First-principles data

tetragonal CaZnAs4 [I4_1/a, tetragonal]; HSE06; calculated smallest valence-to-conduction band separation at the same k-point: 1.41 eV
Pb2SiSe4 [Pnma]; r²SCAN+rVV10; calculated smallest valence-to-conduction band separation at the same k-point: 1.59 eV
tetragonal CsHgTaTe4 [I-4, tetragonal]; HSE06; calculated smallest valence-to-conduction band separation at the same k-point: 2.25 eV
cubic KBa4B3P6 [Im-3m, cubic]; r²SCAN; calculated smallest valence-to-conduction band separation at the same k-point: 1.77 eV
orthorhombic CuIn3Ir2S8 [Imm2, orthorhombic]; HSE06; calculated smallest valence-to-conduction band separation at the same k-point: 1.40 eV
monoclinic Hg5O3 [C2, monoclinic]; rev-vdW-DF2; calculated smallest valence-to-conduction band separation at the same k-point: 1.07 eV
monoclinic LiBa2AlS4 [P2_1/m, monoclinic]; HSE06; calculated smallest valence-to-conduction band separation at the same k-point: 3.31 eV
monoclinic NaPa3O8 [C2/m, monoclinic]; HSE06; calculated smallest valence-to-conduction band separation at the same k-point: 4.84 eV
trigonal SrGaSiH [P-3m1, trigonal]; HSE06; calculated smallest valence-to-conduction band separation at the same k-point: 0.90 eV
molybdomenite (lead selenite); HSE06; calculated smallest valence-to-conduction band separation at the same k-point: 4.12 eV; calculated E_g (with SOC): 3.83 eV [experiment: band gap = 3.17 eV]
rhombohedral LiBiSe2 [R-3m, rhombohedral]; HSE06; calculated smallest valence-to-conduction band separation at the same k-point: 1.54 eV
CsBi2ClF6 [Amm2]; HSE06; calculated smallest valence-to-conduction band separation at the same k-point: 5.87 eV